Relaxed structures from a DFT study of interstitial O near the interface of amorphous Al2O3 on amorphous InGa3Zn2O8

They can include metastable forms and reference structures, such as a clean host or a free molecule. Learned potentials proposed many of the starting structures, and made any amorphous part.

A periodic cell (Al52Ga30In10O159Zn20), relaxed in r2SCAN:
271
Lattice="11 0 0 0 11 0 0 0 25.3497" pbc="T T T"
Ga 8.36 3.901 0.239
O 7.871 9.375 0.231
O 0.282 9.908 0.289
In 2.507 3.901 0.441
Zn 7.576 0.331 0.712
Zn 3.606 0.671 0.679
O 5.624 7.194 0.762
Ga 9.587 9.083 0.935
Ga 5.537 5.228 0.962
Ga 3.425 7.339 1.005
O 5.789 3.18 1.212
O 3.681 5.47 1.155
O 8.948 5.459 1.161
In 10.976 6.188 1.241
O 1.507 7.726 1.195
O 8.96 2.813 1.627
O 2.99 2.284 1.671
Zn 10.905 2.868 1.7
O 3.288 10.097 1.723
O 0.356 0.989 1.773
Zn 1.438 9.7 1.909
O 8.986 10.549 2.142
O 6.271 0.33 2.162
O 0.786 4.46 2.308
O 9.864 7.786 2.332
Ga 6.023 2.068 2.617
O 6.003 5.484 2.8
Zn 8.303 6.373 2.784
O 3.921 7.815 2.777
O 7.266 7.975 3.121
Ga 10.289 0.37 3.169
Zn 8.665 3.625 3.312
Ga 5.618 7.269 3.299
Ga 2.809 1.991 3.449
Ga 3.844 9.845 3.448
In 7.287 9.996 3.459
O 0.373 9.82 3.608
O 4.636 2.509 3.863
Zn 4.777 4.542 3.906
O 0.959 6.716 3.87
O 7.25 2.392 3.968
Ga 10.709 8.058 3.967
O 2.844 0.323 4.122
Ga 1.263 4.81 4.06
O 9.978 1.841 4.289
O 8.703 5.202 4.321
Zn 2.809 7.124 4.335
O 5.42 9.768 4.381
O 1.731 2.933 4.556
O 3.103 5.189 4.656
O 8.652 10.643 4.94
O 2.965 8.902 5.046
O 5.152 7.208 5.135
Zn 1.605 10.315 5.141
Ga 8.292 1.476 5.248
Ga 5.492 2.399 5.561
O 5.895 4.219 5.626
O 10.037 7.969 5.647
Zn 10.674 2.915 5.845
O 0.512 4.691 5.803
Ga 4.662 8.851 5.965
O 6.651 1.111 6.173
In 7.793 4.967 6.233
Zn 4.806 5.843 6.379
O 8.746 2.836 6.518
In 2.429 3.831 6.493
Zn 10.736 6.294 6.608
O 4.018 2.394 6.701
In 9.065 9.508 6.695
O 0.543 10.267 6.697
O 4.543 10.447 6.981
O 7.041 9.092 7.195
O 0.918 2.452 7.418
O 9.186 5.697 7.508
O 1.319 7.025 7.495
Ga 6.32 10.768 7.487
O 6.299 5.996 7.638
Zn 1.46 0.591 7.73
O 3.634 5.053 7.695
O 4.215 8.037 7.762
Ga 0.828 8.721 7.776
O 8.723 0.192 8.096
Ga 4.394 1.888 8.417
In 7.995 2.216 8.493
O 10.084 8.83 8.482
Zn 2.907 6.686 8.645
Ga 3.832 9.766 8.629
O 6.082 1.19 8.729
In 6.152 7.782 8.822
O 3.09 0.703 8.854
Ga 5.404 4.795 8.907
O 2.017 9.45 8.929
O 7.085 3.991 9.091
Ga 0.314 2.721 9.181
Zn 8.729 5.15 9.291
O 9.61 3.215 9.55
O 5.51 9.744 9.535
O 4.437 3.265 9.634
O 0.191 0.839 9.655
O 1.567 3.922 9.799
Ga 9.525 10.913 9.787
O 4.769 6.272 9.879
Ga 9.496 7.873 9.935
O 7.793 7.187 9.977
Zn 1.853 10.996 10.326
O 10.137 6.229 10.361
Zn 6.251 0.266 10.576
O 8.175 1.006 10.579
O 2.241 6.859 10.705
Ga 3.019 3.264 10.789
O 9.733 9.455 10.995
In 0.764 5.349 11.215
O 2.979 9.803 11.31
O 2.383 1.678 11.468
Ga 4.082 6.311 11.613
In 9.144 2.59 11.685
Zn 7.808 6.311 11.801
Ga 2.165 8.329 11.929
O 3.376 4.579 12.039
O 5.271 1.034 12.068
O 10.998 3.506 12.082
O 5.81 7.965 12.055
O 8.219 4.46 12.151
O 5.87 6.48 12.363
Zn 3.625 0.181 12.508
O 10.26 1.031 12.808
Ga 1.028 1.537 12.775
Ga 9.822 9.116 12.856
O 3.37 7.412 13.007
O 8.434 7.859 13.002
O 0.586 8.331 12.979
O 0.654 5.648 13.308
Ga 6.189 1.804 13.434
O 1.933 0.041 13.492
O 8.031 2.108 13.649
O 5.992 3.644 13.648
Ga 6.752 8.52 13.566
Zn 4.147 4.165 13.737
Al 7.826 4.074 13.834
Al 0.16 4.058 13.858
O 6.682 10.304 13.853
O 1.372 2.769 14.04
Al 0.724 7.074 14.279
O 9.708 10.032 14.447
Ga 9.447 0.952 14.597
O 9.538 4.019 14.597
O 7.513 5.613 14.773
Al 3.745 7.521 14.79
O 4.222 5.737 15.001
O 5.806 7.68 15.024
O 3.4 9.325 15.078
Al 2.033 10.498 15.137
O 5.54 1.431 15.189
O 2.1 6.843 15.306
O 10.351 7.313 15.324
Al 6.525 10.963 15.445
O 3.314 3.469 15.509
Al 5.901 5.841 15.584
Al 8.786 6.526 15.704
Al 1.521 2.528 15.814
O 10.578 1.922 15.896
O 0.845 4.313 15.854
Al 2.555 5.159 15.851
O 8.143 0.406 15.998
O 2.353 0.973 16.044
Al 9.983 9.024 15.957
O 0.714 9.687 16.041
O 8.298 8.252 16.084
Al 4.817 2.768 16.188
Al 9.872 3.599 16.38
O 5.86 4.184 16.471
O 5.772 9.833 16.529
Al 6.631 8.249 16.733
Al 4.107 9.379 16.721
O 9.055 5.227 16.92
O 8.166 2.92 16.974
O 4.133 7.667 17.006
O 6.744 6.422 17.15
Al 7.382 4.476 17.348
Al 8.079 1.275 17.535
O 2.662 5.324 17.601
O 4.392 2.008 17.685
O 2.975 10.222 17.653
O 1.643 2.601 17.766
Al 1.219 9.658 17.771
Al 2.78 1.057 17.916
Al 2.954 6.999 18.138
O 10.282 9.159 18.11
O 10.425 3.511 18.195
O 1.496 7.99 18.228
O 6.626 0.658 18.331
Al 1.291 4.368 18.35
O 9.467 0.87 18.539
Al 0.033 1.844 18.538
O 6.941 8.578 18.462
O 1.003 0.249 18.581
O 0.224 5.769 18.593
Al 9.562 5.101 18.946
Al 7.346 6.875 18.926
Al 10.852 7.475 18.953
O 7.602 4.833 19.072
O 9.094 6.909 19.078
Al 5.228 1.602 19.223
Al 6.474 10.101 19.383
Al 9.554 10.28 19.359
O 3.493 0.969 19.676
O 4.827 9.386 19.666
O 3.552 6.826 19.772
O 6.067 2.952 20.135
O 1.982 4.271 20.074
O 6.057 6.48 20.088
O 8.055 10.104 20.234
O 0.581 1.93 20.251
Al 1.09 0.182 20.481
Al 6.244 4.74 20.526
O 5.815 0.504 20.628
Al 5.002 7.862 20.645
O 2.205 9.768 20.596
O 9.875 4.734 20.67
O 0.281 7.534 20.677
Al 3.879 10.507 20.681
Al 3.035 5.525 20.823
O 10.544 10.35 20.781
Al 1.403 3.06 21.257
O 4.464 4.636 21.397
Al 6.665 1.857 21.49
Al 0.129 5.862 21.532
Al 1.824 8.176 21.538
O 6.341 8.602 21.639
O 1.885 6.269 21.929
O 3.685 8.205 21.895
Al 7.703 9.589 21.901
O 8.347 2.366 21.98
O 7.281 4.906 22.035
Al 8.973 4.241 22.151
O 1.109 0.431 22.279
O 2.782 2.477 22.265
O 0.485 3.992 22.401
O 4.013 10.948 22.489
Al 10.725 10.2 22.599
Al 4.22 3.43 22.678
O 9.194 9.074 22.724
O 9.864 6.057 22.765
O 7.198 0.114 22.863
O 5.714 2.495 22.852
O 0.914 8.852 23.044
Al 2.581 0.847 23.055
Al 8.533 1.373 23.467
Al 6.659 5.777 23.459
O 5.083 6.395 23.467
Al 4.294 7.918 23.496
Al 5.47 10.807 23.535
Al 9.322 7.491 23.556
O 10.036 0.492 23.883
O 9.321 3.791 23.954
Al 0.088 3.979 24.081
O 7.658 7.122 24.058
O 5.457 9.151 24.169
O 4.104 3.506 24.439
O 2.96 8.024 24.645
O 2.157 0.569 24.706
Al 5.761 2.609 24.774
O 6.693 4.583 24.838
Al 1.133 8.402 24.788
O 5.172 0.88 24.898
O 7.591 1.927 24.873
O 0.975 5.181 24.996
O 10.344 7.713 24.993
O 0.552 2.608 25.099
Al 6.653 8.2 25.088
Al 0.45 0.762 25.245

A periodic cell (Al52Ga30In10O159Zn20), relaxed in r2SCAN:
271
Lattice="11 0 0 0 11 0 0 0 25.3497" pbc="T T T"
Ga 8.357 3.889 0.223
O 7.86 9.375 0.212
O 0.278 9.903 0.256
In 2.498 3.909 0.42
Zn 7.562 0.334 0.685
Zn 3.608 0.689 0.675
O 5.621 7.182 0.736
Ga 5.534 5.228 0.948
Ga 9.58 9.087 0.907
Ga 3.405 7.331 1.002
O 5.779 3.196 1.198
O 3.675 5.466 1.156
O 8.933 5.451 1.153
In 10.962 6.184 1.242
O 1.493 7.724 1.191
O 8.972 2.812 1.611
O 0.362 0.98 1.746
O 2.99 2.303 1.655
Zn 10.915 2.861 1.692
O 3.29 10.096 1.687
Zn 1.437 9.726 1.872
O 6.256 0.356 2.141
O 8.977 10.559 2.096
O 0.778 4.459 2.304
O 9.846 7.791 2.309
Ga 6.023 2.093 2.604
O 6.006 5.495 2.783
Zn 8.295 6.392 2.774
O 3.918 7.822 2.753
Ga 10.274 0.371 3.133
O 7.251 7.992 3.087
Zn 8.672 3.679 3.266
Ga 5.612 7.277 3.274
Ga 2.811 2.026 3.43
Ga 3.846 9.861 3.409
In 7.268 10.01 3.41
O 0.368 9.828 3.565
O 4.634 2.542 3.849
O 0.959 6.722 3.827
O 7.26 2.448 3.926
Zn 4.762 4.574 3.88
Ga 10.717 8.067 3.923
O 2.865 0.353 4.076
Ga 1.255 4.826 4.051
O 10.002 1.853 4.24
O 8.698 5.229 4.312
Zn 2.798 7.143 4.31
O 5.41 9.796 4.361
O 1.739 2.955 4.55
O 3.099 5.211 4.661
O 8.639 10.683 4.858
O 2.944 8.929 4.994
O 5.129 7.233 5.102
Zn 1.607 10.371 5.073
Ga 8.307 1.52 5.18
Ga 5.472 2.458 5.549
O 5.874 4.268 5.601
O 10.02 7.974 5.587
Zn 10.705 2.912 5.798
O 0.504 4.713 5.788
Ga 4.622 8.872 5.927
O 6.652 1.173 6.115
In 7.78 4.96 6.231
Zn 4.771 5.881 6.355
O 8.772 2.856 6.456
In 2.434 3.868 6.49
Zn 10.701 6.305 6.593
In 9.042 9.52 6.584
O 0.566 10.318 6.621
O 4.034 2.437 6.724
O 4.502 10.467 6.953
O 7.002 9.148 7.086
Ga 6.283 10.816 7.349
O 0.958 2.483 7.367
O 1.317 7.054 7.404
O 9.143 5.744 7.502
O 6.278 6.053 7.596
Zn 1.502 0.606 7.695
O 3.628 5.096 7.715
O 4.174 8.053 7.711
Ga 0.852 8.761 7.663
O 8.776 0.207 7.939
O 10.09 8.873 8.341
Ga 4.42 1.909 8.438
In 8.004 2.158 8.405
Zn 2.856 6.735 8.648
Ga 3.816 9.789 8.623
O 6.088 1.135 8.697
In 6.143 7.841 8.682
O 7.057 3.96 8.822
Ga 5.387 4.833 8.849
O 3.11 0.731 8.866
O 2.001 9.48 8.868
Ga 0.313 2.708 9.115
Zn 8.748 5 9.257
O 0.246 0.828 9.488
O 9.595 3.125 9.485
O 4.46 3.297 9.646
O 5.436 9.671 9.581
Ga 9.622 10.82 9.583
O 1.543 3.895 9.816
Ga 9.571 7.87 9.794
O 4.83 6.311 9.895
O 7.772 7.569 9.937
O 10.113 6.183 10.115
Zn 1.832 0.027 10.32
Zn 6.29 0.168 10.532
O 8.223 0.828 10.459
O 2.116 6.882 10.593
Ga 3.03 3.288 10.792
O 9.983 9.423 10.81
In 0.692 5.376 11.101
O 2.959 9.835 11.274
O 2.45 1.704 11.516
O 7.961 4.145 11.628
In 9.168 2.262 11.683
Ga 4.346 6.203 11.67
Zn 7.617 7.056 11.759
Ga 2.22 8.29 11.816
O 10.85 3.431 12.014
O 3.375 4.604 12.047
O 5.417 0.917 12.089
O 10.532 0.599 12.391
O 8.631 5.304 12.356
O 6.039 6.095 12.408
Zn 3.732 0.144 12.479
Ga 10.096 9.641 12.689
Ga 1.121 1.44 12.821
O 3.611 7.498 12.829
O 8.447 8.408 12.879
O 0.672 8.424 12.951
Al 7.018 4.794 13.114
O 0.625 5.649 13.197
O 5.912 3.463 13.449
Ga 6.359 1.614 13.52
O 2.094 0.049 13.563
O 8.244 1.78 13.585
Al 0.05 4.055 13.654
Zn 4.099 4.053 13.744
O 1.196 2.775 14.078
O 6.59 10.473 14.127
Al 0.687 7.102 14.174
Ga 7.292 8.801 14.23
O 9.762 10.142 14.486
Al 3.81 7.523 14.639
O 7.4 5.59 14.724
O 9.74 4.289 14.776
Ga 9.307 0.916 14.875
O 4.274 5.752 14.954
O 2.119 6.812 15.133
O 5.838 7.75 15.061
O 3.416 9.254 15.101
O 10.225 7.241 15.187
Al 2.07 10.451 15.194
O 5.576 1.557 15.298
Al 9.065 5.854 15.322
O 3.305 3.474 15.484
Al 5.893 5.941 15.693
Al 6.413 0.081 15.757
O 10.512 1.933 15.938
Al 1.497 2.546 15.862
Al 2.602 5.199 15.869
O 8.167 8.591 15.934
Al 9.956 8.965 15.899
O 0.71 9.582 16.025
O 2.292 0.972 16.062
O 8.087 0.411 16.209
O 0.973 4.297 16.186
Al 4.795 2.838 16.267
Al 9.841 3.55 16.492
O 5.812 4.261 16.545
O 5.702 9.829 16.704
Al 6.651 8.277 16.845
Al 4.071 9.281 16.762
O 9.016 5.19 16.966
O 8.117 2.917 17.052
O 4.186 7.603 17.098
O 6.768 6.473 17.217
Al 7.353 4.495 17.394
O 2.76 5.342 17.623
O 2.915 10.189 17.603
Al 8.055 1.317 17.714
O 4.343 2.02 17.725
O 1.624 2.529 17.84
Al 1.17 9.608 17.778
Al 2.743 1.018 17.936
O 10.269 9.111 18.123
Al 1.292 4.37 18.202
Al 2.985 6.988 18.208
O 1.504 7.952 18.24
O 10.384 3.463 18.259
O 6.568 0.662 18.379
O 0.208 5.742 18.547
O 7.031 8.595 18.544
O 0.969 0.195 18.61
O 9.468 0.865 18.632
Al 0.039 1.824 18.622
Al 9.569 5.074 18.985
Al 7.371 6.866 18.983
Al 10.858 7.43 18.971
O 7.591 4.823 19.118
O 9.11 6.875 19.154
Al 5.171 1.583 19.266
Al 9.555 10.241 19.385
Al 6.462 10.087 19.46
O 3.466 0.903 19.688
O 4.815 9.355 19.665
O 3.547 6.832 19.844
O 1.96 4.279 20.039
O 6.051 2.927 20.146
O 6.054 6.473 20.116
O 0.586 1.881 20.315
O 8.059 10.164 20.283
Al 1.09 0.13 20.506
Al 6.229 4.723 20.535
O 2.195 9.718 20.598
O 5.784 0.482 20.667
O 9.892 4.696 20.697
O 0.312 7.466 20.686
Al 5.001 7.846 20.673
Al 3.862 10.446 20.712
Al 3.022 5.493 20.83
O 10.552 10.286 20.802
Al 1.421 3.067 21.232
O 4.458 4.609 21.389
Al 6.657 1.834 21.502
Al 0.16 5.813 21.566
Al 1.835 8.136 21.551
O 6.354 8.631 21.615
O 3.696 8.243 21.916
Al 7.713 9.604 21.931
O 8.338 2.359 21.968
O 7.273 4.894 22.036
O 1.918 6.248 21.974
Al 8.951 4.221 22.147
O 2.785 2.454 22.245
O 1.116 0.369 22.303
O 0.54 4.002 22.406
O 4.004 10.936 22.507
Al 10.728 10.167 22.616
Al 4.214 3.411 22.671
O 9.193 9.06 22.745
O 9.874 6.026 22.784
O 7.199 0.123 22.884
O 5.71 2.487 22.855
O 0.905 8.805 23.045
Al 2.577 0.839 23.058
Al 6.652 5.772 23.45
O 5.081 6.4 23.432
Al 8.544 1.394 23.469
Al 4.289 7.919 23.51
Al 5.466 10.808 23.54
Al 9.326 7.468 23.554
O 10.034 0.495 23.881
O 9.325 3.752 23.934
O 7.655 7.113 24.044
Al 0.088 3.985 24.071
O 5.459 9.149 24.165
O 4.096 3.509 24.428
O 2.954 8.014 24.648
O 2.16 0.584 24.711
Al 5.757 2.617 24.766
O 6.69 4.579 24.821
Al 1.125 8.38 24.785
O 5.178 0.885 24.901
O 7.587 1.944 24.87
O 0.962 5.191 24.994
O 10.333 7.701 24.995
O 0.557 2.616 25.087
Al 6.654 8.193 25.076
Al 0.447 0.767 25.225

A periodic cell (Al52Ga30In10O159Zn20, charge -1, net moment 1 μB), relaxed in r2SCAN:
271
Lattice="11 0 0 0 11 0 0 0 25.3497" pbc="T T T"
Ga 8.35 3.889 0.239
O 7.854 9.356 0.238
O 0.282 9.89 0.292
In 2.513 3.876 0.437
Zn 7.549 0.319 0.707
Zn 3.615 0.625 0.682
O 5.599 7.18 0.757
Ga 9.579 9.069 0.929
Ga 5.53 5.222 0.984
Ga 3.432 7.325 1.036
O 5.784 3.17 1.216
O 3.672 5.447 1.163
O 8.94 5.442 1.167
In 10.971 6.171 1.249
O 1.502 7.706 1.208
O 8.959 2.792 1.616
O 2.995 2.25 1.665
Zn 10.904 2.848 1.692
O 3.304 10.04 1.726
O 0.353 0.97 1.774
Zn 1.442 9.677 1.909
O 8.976 10.532 2.136
O 6.257 0.322 2.176
O 0.772 4.439 2.314
O 9.847 7.773 2.324
Ga 6.01 2.065 2.628
O 5.978 5.476 2.832
Zn 8.283 6.347 2.783
O 3.911 7.765 2.833
O 7.25 7.938 3.149
Ga 10.278 0.348 3.166
Zn 8.681 3.588 3.312
Ga 2.809 1.973 3.447
Ga 5.605 7.247 3.409
In 7.278 9.967 3.448
Ga 3.848 9.783 3.463
O 0.371 9.8 3.599
O 4.625 2.506 3.877
O 0.932 6.696 3.881
O 7.243 2.389 3.969
Zn 4.754 4.546 3.956
Ga 10.689 8.045 3.959
O 2.878 0.295 4.104
Ga 1.244 4.779 4.068
O 9.949 1.822 4.278
O 8.686 5.171 4.314
Zn 2.765 7.103 4.424
O 5.428 9.676 4.389
O 1.721 2.899 4.555
O 3.066 5.17 4.674
O 8.634 10.621 4.927
O 2.982 8.883 5.094
Zn 1.622 10.318 5.118
Ga 8.255 1.446 5.248
O 5.154 7.14 5.243
Ga 5.454 2.377 5.585
O 9.968 7.942 5.616
O 5.868 4.198 5.663
Zn 10.673 2.843 5.839
O 0.462 4.645 5.794
Ga 4.692 8.81 6.029
O 6.605 1.061 6.146
In 7.78 4.918 6.221
O 8.72 2.792 6.527
In 2.381 3.827 6.533
Zn 4.769 5.79 6.527
Zn 10.7 6.273 6.585
O 0.515 10.311 6.626
O 3.995 2.396 6.737
In 9.002 9.459 6.678
O 4.537 10.403 7.027
O 6.972 9.041 7.152
O 1.305 7.077 7.328
O 0.915 2.374 7.385
O 9.162 5.649 7.489
Ga 6.325 10.742 7.518
Zn 1.552 0.529 7.722
O 3.482 5.089 7.748
Ga 0.823 8.756 7.671
O 6.28 5.883 7.758
O 4.213 7.981 7.886
O 8.658 0.138 8.077
Ga 4.419 1.894 8.447
O 10.111 8.883 8.445
In 8.018 2.186 8.515
O 6.103 1.189 8.733
Zn 2.763 6.684 8.673
Ga 3.851 9.745 8.696
O 1.999 9.552 8.798
O 3.134 0.719 8.92
In 6.151 7.731 8.896
Ga 5.555 4.758 9.134
Ga 0.334 2.661 9.152
O 7.197 3.936 9.305
Zn 8.821 5.13 9.323
O 9.646 3.164 9.542
O 5.558 9.724 9.553
O 0.188 0.809 9.661
O 4.484 3.268 9.668
O 1.549 3.895 9.717
Ga 9.544 10.857 9.741
O 7.919 7.287 9.877
Ga 9.658 7.866 9.91
O 4.967 6.167 10.152
O 10.252 6.194 10.236
Zn 1.825 10.971 10.335
O 1.992 7.002 10.488
Zn 6.311 0.219 10.609
O 8.223 0.963 10.571
Ga 3 3.311 10.737
O 9.889 9.455 10.978
In 0.865 5.355 11.213
O 2.961 9.766 11.273
O 2.355 1.721 11.453
In 9.083 2.65 11.651
Zn 7.851 6.511 11.719
O 3.121 4.718 11.927
Ga 2.255 8.202 11.858
O 5.225 0.925 12.019
O 8.501 4.744 12.038
Ga 4.674 6.204 12.005
O 0.045 3.452 12.094
O 6.149 7.41 12.151
Zn 3.538 0.182 12.466
Ga 0.959 1.659 12.726
Ga 9.951 9.123 12.849
O 10.153 1.186 12.981
O 3.508 7.379 12.963
O 8.603 7.896 12.991
O 0.692 8.323 13.008
O 5.796 5.101 13.157
O 7.622 2.602 13.274
O 0.61 5.667 13.327
Ga 5.965 1.872 13.375
O 1.827 0.119 13.459
Ga 6.843 8.38 13.546
Zn 3.193 3.965 13.693
Al 8.054 4.315 13.673
O 6.789 10.162 13.756
O 4.888 3.229 13.941
Al 0.156 4.082 13.882
O 1.473 2.855 14.04
Al 0.649 7.092 14.327
O 9.848 9.997 14.473
O 9.559 3.868 14.569
O 7.66 5.686 14.727
Ga 9.714 0.842 14.769
Al 3.696 7.51 14.797
Al 5.81 5.62 14.962
O 4.023 5.727 15.012
O 5.766 7.545 14.959
O 3.377 9.349 15.028
Al 2.013 10.531 15.093
O 5.669 1.312 15.169
Al 6.648 10.87 15.322
O 2.025 6.935 15.355
O 10.311 7.315 15.432
O 3.14 3.535 15.763
O 8.235 0.458 15.915
Al 1.554 2.587 15.892
Al 4.826 2.817 15.907
O 0.752 4.35 15.868
Al 2.51 5.248 15.946
Al 8.688 6.612 15.884
O 2.382 1.005 15.999
O 10.698 1.921 15.993
Al 9.989 9.017 16.028
O 8.236 8.369 16.055
O 0.737 9.735 16.069
O 5.942 4.222 16.192
Al 9.908 3.632 16.4
O 5.806 9.796 16.413
Al 4.129 9.447 16.648
Al 6.532 8.156 16.689
O 9.12 5.218 16.928
O 8.187 2.957 16.972
O 4.164 7.744 17.025
O 6.964 6.429 17.133
Al 7.358 4.551 17.242
Al 8.086 1.307 17.484
O 4.5 2.072 17.538
O 3.028 10.287 17.632
O 2.612 5.41 17.682
Al 2.898 1.14 17.841
O 1.67 2.604 17.816
Al 1.284 9.704 17.769
O 10.253 9.154 18.075
O 10.458 3.517 18.224
Al 2.987 7.074 18.17
O 6.659 0.636 18.274
O 1.516 8.047 18.268
Al 1.282 4.386 18.409
O 6.884 8.574 18.421
O 9.463 0.877 18.509
Al 0.054 1.836 18.532
O 0.982 0.232 18.609
O 0.218 5.789 18.641
Al 9.542 5.104 18.93
Al 7.36 6.9 18.9
O 7.593 4.828 19.028
Al 10.857 7.499 18.957
Al 5.294 1.648 19.109
O 9.1 6.93 19.093
Al 6.481 10.101 19.33
Al 9.555 10.288 19.333
O 3.581 1.035 19.582
O 4.843 9.402 19.695
O 3.569 6.855 19.802
O 6.088 2.972 20.101
O 1.983 4.275 20.109
O 6.074 6.497 20.078
O 8.052 10.067 20.206
O 0.577 1.926 20.262
Al 1.067 0.18 20.485
Al 6.283 4.756 20.484
O 5.842 0.529 20.58
O 2.248 9.828 20.61
Al 3.927 10.595 20.637
O 9.864 4.747 20.665
O 0.29 7.578 20.683
Al 5.012 7.877 20.665
Al 3.043 5.537 20.834
O 10.526 10.345 20.78
Al 1.392 3.057 21.27
O 4.47 4.635 21.392
Al 6.661 1.882 21.454
Al 0.118 5.892 21.504
Al 1.845 8.201 21.54
O 6.341 8.582 21.686
O 1.872 6.273 21.925
O 3.68 8.195 21.92
Al 7.705 9.576 21.881
O 8.346 2.357 21.981
O 7.289 4.9 22.027
Al 8.988 4.241 22.151
O 1.089 0.429 22.292
O 2.776 2.465 22.263
O 0.453 3.97 22.407
O 4.032 10.975 22.466
Al 10.716 10.188 22.6
Al 4.222 3.419 22.659
O 9.191 9.062 22.723
O 5.717 2.487 22.837
O 9.866 6.063 22.756
O 7.202 0.087 22.863
Al 2.577 0.831 23.049
O 0.922 8.856 23.051
Al 8.515 1.345 23.457
Al 6.655 5.759 23.453
O 5.081 6.382 23.474
Al 4.286 7.9 23.514
Al 5.475 10.793 23.524
Al 9.313 7.483 23.557
O 10.022 0.473 23.891
O 9.315 3.804 23.963
Al 0.081 3.964 24.088
O 7.654 7.102 24.069
O 5.437 9.146 24.186
O 4.101 3.487 24.426
O 2.163 0.545 24.706
O 2.955 8 24.666
Al 5.756 2.602 24.768
O 6.683 4.57 24.841
Al 1.134 8.384 24.791
O 5.178 0.865 24.895
O 7.584 1.916 24.866
O 0.972 5.159 25.008
O 10.341 7.7 24.992
O 0.553 2.586 25.096
Al 6.636 8.183 25.087
Al 0.45 0.741 25.241
